Computed values

DFT-PBEsol predicts that InGa2AlAs4 (I-4) has an elastic constant C13 of 49.49 GPa, an elastic constant C33 of 98.61 GPa, an elastic constant C44 of 47.94 GPa, a Poisson's ratio (Hill average) of 0.264, a Vickers hardness (empirical estimate) of 5.601 GPa and a longitudinal speed of sound in a polycrystal of 4.802 km/s.